{"formula": "HfZrO4", "sg": "Pc", "case": "Al on Zr's site next to W on Hf's site, polar orthorhombic phase, Hf and Zr in alternate (001) planes, charge +2, spin 1/2, about C1 symmetry, nucleus: Zr with 7 O at 2.06 to 2.30 Å, 3.64 Å from the atom with the most spin", "xc": "HSE06", "quadrupolar coupling constant of ⁹¹Zr [MHz]": -17.7, "electric field gradient asymmetry parameter": 0.81, "Voronoi atomic spin population ρ [electrons]": -0.001, "s-projected spin magnetization within the atom's PAW sphere [electrons]": -0.001, "d-projected spin magnetization within the atom's PAW sphere [electrons]": -0.001}
{"formula": "gaseous RuHCl3", "case": "name: trichlorohydridoruthenium", "xc": "G0W0@ωB97X-D3(BJ)//ωB97X-D3(BJ)", "remark": "not checked against measurements; a ground state's spin is unsure", "binding energy of occupied level 1, counted from the highest, with levels of like energy grouped [eV]": 9.8, "binding energy of occupied level 2, counted from the highest, with levels of like energy grouped [eV]": 11.9, "binding energy of occupied level 3, counted from the highest, with levels of like energy grouped [eV]": 12.6, "binding energy of occupied level 4, counted from the highest, with levels of like energy grouped [eV]": 13.3, "binding energy of occupied level 5, counted from the highest, with levels of like energy grouped [eV]": 13.4, "binding energy of occupied level 6, counted from the highest, with levels of like energy grouped [eV]": 14.4}
{"formula": "Mg-doped 3C-SiC (F-43m, 7.6×10²⁰ cm⁻³, 1.56% of C sites substituted)", "case": "neutral impurities periodically arranged on sites of 3m symmetry, undoped crystal's r2SCAN cell dimensions, no spin-orbit interaction", "xc": "HSE06 on r2SCAN geometries", "remark": "not checked against measurements; another form is close in energy, and other methods may prefer it; other states lie between the host-like edges", "calculated change in the gap between the host-like VBM and CBM on doping [eV]": 0.077, "calculated gap between occupied and unoccupied bands of the doped supercell at the sampled k-points [eV]": 0.592}
{"formula": "otherwise H-passivated Ge(001)-2×1 surface", "case": "reaction Ga(CH3)2* + H* → GaCH3* + CH4(g) (elimination from an adsorbed fragment; the group's CH3 leaves with the other site's H) at the two atoms of one dimer (Ge-Ga(CH3)2 and Ge-H), surface cell area 2.56 nm²", "xc": "transition-state theory on ωB97M-V//r2SCAN+rVV10", "remark": "not checked against measurements", "log10[k(300 °C)/s⁻¹]": -5.5, "log10[k(400 °C)/s⁻¹]": -2.9, "log10[k(500 °C)/s⁻¹]": -0.9}
{"formula": "amorphous In-Zn oxide (In:Zn = 1:3)", "case": "O atom (bonded to 1 In and 3 Zn; to 1 In and 4 Zn without the defect; 3.05 Å from the defect) at an O vacancy holding one H (charge +1; as H on metal; the missing O was bonded to 1 In and 3 Zn; nearest metals In at 1.8 Å, Zn at 2.1 Å, Zn at 2.2 Å, Zn at 2.2 Å and In at 3.3 Å)", "xc": "LAK on r2SCAN geometries", "remark": "such values missed their lab check; a learned potential made the glass", "¹⁷O quadrupole coupling constant (C_Q) [MHz]": 2.84}
{"formula": "rocksalt PbSe", "case": "Pt-on-Pb substitution (PtPb), each chemical potential set to the energy per atom of the pure element", "xc": "r2SCAN+rVV10 with HSE06 band edges", "remark": "not checked against measurements", "formation energy for EF in the middle of the band gap [eV]": 2.35, "thermodynamically stable charge state at EF = E_VBM + Eg/2 [e]": 0.00}
{"formula": "TiN/o-HfO₂/TiN stack in short circuit ((001)-oriented Pca2_1 film, Ti-terminated (111) electrodes)", "case": "8 cation planes thick, rock-salt TiN strained to fit the film, abrupt single-domain model, polarization counted from cubic fluorite, with 1 O added for each outermost cation at its top interface, polarized away from the top interface", "xc": "PBEsol on r2SCAN+rVV10 geometries", "remark": "not checked against measurements", "change in electron barrier height at the top interface relative to the stoichiometric interface [eV]": 0.38}
{"formula": "Zr segregated at the Σ7 (321)[1̄11] symmetric tilt grain boundary in fcc Cu", "case": "Cu substitutional site, 0.5 Å off the boundary plane, 1 solute/0.96 nm²", "xc": "r2SCAN", "remark": "this method missed its lab check", "solute binding energy relative to a substitutional site in bulk Cu, negative if bound [eV]": -0.71}
{"formula": "hexagonal La2O3", "sg": "P-3m1", "case": "Si on La's site next to interstitial H, charge -2, atom: O with 1 Si at 1.72 Å and 3 La at 2.50 to 2.77 Å, 1.7 Å from the defect", "xc": "r2SCAN ΔSCF", "remark": "such values missed their lab check", "O 1s BE shift referenced to the same crystallographic site in the pristine host [eV]": 0.54, "O 1s core-level binding energy shift relative to the average over O sites in the perfect crystal [eV]": 0.67, "initial-state contribution to the O 1s core-level shift relative to the same site in the perfect crystal [eV]": 0.31, "core-hole screening component of the oxygen 1s XPS chemical shift vs. the same crystallographic site in the defect-free crystal [eV]": 0.23}
{"formula": "loss of cyclopentadienyl from Al(N(CH₃)₂)2(Cp)* to give Al(N(CH₃)₂)2* and (Cp)* on the Al termination of NiAl(100)", "xc": "RPBE//rev-vdW-DF2", "transition-state energy relative to the gas-phase reactant [eV]": -1.27}
{"formula": "monoclinic Hf₀.₅Zr₀.₅O₂, space group P21/c, with Ga on 3.12% and P on 3.12% of cation sites", "case": "unstressed, disorder represented by a single Hf₁₅Zr₁₅GaPO₆₄ quasirandom cell", "xc": "HSE06", "remark": "not checked against measurements", "mean optical dielectric constant": 4.31}
{"formula": "clean Si(001)-2x1, Sb top layer", "case": "neutral Pb atom on Si's site, surface cell area 2.36 nm²", "xc": "ωB97M-V//r2SCAN+rVV10", "remark": "r2SCAN+rVV10 missed its lab check; includes a rearrangement of the surface", "E_seg, 9th → 3rd layer, under a dimer row (negative if favorable) [eV]": 0.22}
{"formula": "clean W(110)", "case": "surface W atom (bonded to H and 10 W, and to 2 C of the adsorbate; 0.1 Å above the adsorbate-free surface's top heavy atom) beside intact adsorbed butanal, surface coverage 0.88 nm⁻²", "xc": "r2SCAN+rVV10", "d(W–H) [Å]": 2.06, "lower end of the W–W bond-length range [Å]": 2.75, "maximum W–W bond length [Å]": 3.20, "shortest surface–adsorbate W–C distance [Å]": 2.36, "maximum bond length r_max(W–C_ads) [Å]": 2.60}
{"formula": "hydroxylated C-type (bixbyite) In₂O₃(111) with 3.4 bridging OH per nm²", "case": "reaction O-H* + SiCl4 → O-SiCl3* + HCl (first ligand exchange), 1.78 nm² surface cell", "xc": "r2SCAN+rVV10", "remark": "the saddle covers only a later part of the step", "calculated thin-slab band gap including surface states at the transition state [eV]": 1.76}
{"formula": "m-HfO₂", "case": "Nb–Ba complex (NbHf–BaHf), charge 0, spin 1/2, about C1 symmetry, nucleus: Hf with 7 O at 2.03 to 2.22 Å, 2.17 Å from the atom with the most spin", "xc": "PBEsol on HSE06 geometries", "remark": "this charge is never the stable one; the isotropic part lacks core polarization", "Hf-177 isotropic HFCC [MHz]": -8.59, "¹⁷⁷Hf dipolar HFC A_dip (A∥ = A_iso + 2A_dip) [MHz]": -0.43}
{"formula": "the reaction AlI* → Al* + I* on Al/Rh-terminated RhAl(110) precovered with 7.9 P per nm²", "case": "1.01 nm² cell", "xc": "harmonic transition-state theory on r2SCAN+rVV10//rev-vdW-DF2", "remark": "the same calculation in rev-vdW-DF2 missed its lab check on clean surfaces' barriers; the layer has a lower arrangement that the search missed; the surface itself rearranges; counts from the reactant's rearranged layer; the search may have missed a lower arrangement of the layer", "common logarithm of the reaction probability per molecule striking the surface from the gas at 300 °C": 0.0}
{"formula": "intermediate of the gas-phase ligand exchange NbH3Cp2 + Al(CH3)3 → NbH3(CH3)Cp + Al(CH3)2Cp", "case": "spin multiplicity 1, containing both the breaking and the forming bonds", "xc": "ωB97X-D3(BJ)", "entropy difference ΔS vs. free reactants (298 K, 1 bar) [J/(mol K)]": -186.2, "niobium–aluminum interatomic distance for the additional bond joining the reactants [Å]": 2.86, "Mayer bond index of the additional Nb–Al bond joining the two reactants": 0.19, "niobium–carbon interatomic distance for the additional bond joining the reactants [Å]": 2.65, "Mayer bond index of the additional Nb–C bond joining the two reactants": 0.34, "niobium–hydrogen interatomic distance for the additional bond joining the reactants [Å]": 2.25}
{"formula": "indium zinc oxide (amorphous, 1 In per 2 Zn)", "case": "O atom (neighbours Zn at 2.02 Å (which has 4 O), Zn at 2.06 Å (4 O), Zn at 2.09 Å (4 O), In at 2.12 Å (5 O); 2.34 Å from the defect) at an O vacancy (charge +2; the missing O was bonded to 3 In and 2 Zn; nearest metals Zn at 2.2 Å, In at 2.4 Å, In at 2.4 Å, Zn at 2.4 Å and In at 2.6 Å), broadened by 1 eV, energy scale aligned to the experimental peak of ZnO", "xc": "r2SCAN with a full core hole", "remark": "such values missed their lab check; a learned potential made the glass", "rising-edge energy at 0.25 Mb in the O K-edge absorption spectrum [eV]": 531.71, "O K-edge absorption centroid position in the 528–548 eV window [eV]": 538.53, "photon energy of the 1st of 2 absorption maxima at the oxygen K edge [eV]": 533.8, "energy of the 2nd of 2 maxima in the oxygen K-edge X-ray absorption spectrum [eV]": 544.7}
{"formula": "In-Ga-Zn oxide (amorphous, 1:1:2 metal atomic ratio)", "case": "H atom (neighbours Ga at 1.90 Å (which has 4 O), Zn at 2.02 Å (4 O), In at 2.05 Å (3 O); nearest O at 2.50 and 2.64 Å) at an O vacancy holding one H (charge 0; as H on metal; the missing O was bonded to 1 In, 1 Ga and 2 Zn; nearest metals In at 1.6 Å, Zn at 2.3 Å, Zn at 2.4 Å, Ga at 2.4 Å and Ga at 3.5 Å)", "xc": "HSE06 on r2SCAN geometries", "remark": "not checked against measurements; a learned potential made the glass; this form is never the stable one in HSE06", "isotropic hyperfine coupling a_iso(¹H) [MHz]": 209, "smallest-magnitude eigenvalue of the ¹H hyperfine matrix [MHz]": 202, "intermediate-magnitude principal value of the ¹H hyperfine tensor [MHz]": 205, "principal ¹H hyperfine coupling constant of greatest magnitude [MHz]": 219}
{"formula": "4H-SiC (P63mc) with Ti on 2.78% of the C sites (1.3×10²¹ cm⁻³)", "case": "periodic array of neutral dopants, site beside 4 Si (quasi-cubic), at the undoped r2SCAN lattice, site symmetry m, no spin-orbit coupling", "xc": "LAK on r2SCAN geometries", "remark": "not checked against measurements; the conduction band edge is ill-defined", "change in energy on doping of the lowest level arising from the conduction band edge splitting [eV]": -1.141, "spectral weight of the lowest level formed by splitting of the conduction band edge Ec [%]": 11, "energy of the second-lowest split conduction-band-edge level in the doped crystal relative to the undoped edge [eV]": -0.122, "spectral weight of the second-lowest level of the split conduction band edge [%]": 34, "doping-induced conduction band edge shift ΔEc for the third split level from the bottom [eV]": 0.061, "spectral weight of the third-lowest level into which the conduction band edge splits [%]": 12}
{"formula": "gas-phase dissociative ionization e⁻ + SeH(NHtBu) → SeH + NHtBu⁺ (rearranged) + 2 e⁻", "xc": "CCSD(T)//ωB97X-D3(BJ)", "remark": "not checked against measurements", "thermochemical threshold Eth(0 K) [eV]": 7.29}
{"formula": "indium zinc oxide (amorphous, 1 In per 1 Zn)", "case": "O atom (bonded to 3 In and 1 Zn; 2.62 Å from the defect) at an O vacancy with one H 2.0 Å away (charge -1; as H on metal; the missing O was bonded to 3 In and 1 Zn; the metals nearest to the vacant site are Zn at 1.5 Å, In at 2.0 Å, In at 2.3 Å, In at 2.8 Å and In at 3.0 Å)", "xc": "r2SCAN", "remark": "not checked against measurements; a learned potential made the glass; it may ionize in a larger cell; metals trap two of the electrons, and in HSE06 such forms are almost never as stable as charge +1; without the cell's charged background, about 0.2 eV higher per unit of positive charge; with the core hole its sign may differ", "O 1s XPS binding energy shift (initial-state approximation) referenced to the mean of all O sites in the defect-free film [eV]": -0.14, "O 1s BE shift (initial state only, same atom, defective minus pristine) [eV]": 0.07}
{"formula": "GaP", "case": "Si–Si complex (SiGa–SiGa), charge 0, Cs symmetry, local vibrational mode: the 2nd highest of 6", "xc": "r2SCAN", "remark": "the structure may be metastable in r2SCAN", "harmonic vibrational wavenumber [cm^-1]": 481, "harmonic wavenumber for a supercell of 64 lattice sites with single-k-point sampling [cm^-1]": 483, "harmonic frequency with ³⁰Si replacing ²⁸Si at both Si sites of the defect [cm^-1]": 472}
{"formula": "the gas-phase reaction HfCpH3 → HfCpH2 + H", "xc": "a collision-limit estimate on CCSD(T)//PBE0-D3(BJ)", "remark": "not checked against measurements", "upper-limit estimate of log10(k∞ / s⁻¹) at T = 200 °C": -19.8, "upper-limit estimate of log10(k∞ / s⁻¹) at T = 300 °C": -13.4, "upper-limit estimate of log10(k∞ / s⁻¹) at T = 400 °C": -8.9}